1. HNiO<sub>2</sub> (No. 31): rev-vdW-DF2 mean atomic volume 8 Å^3/atom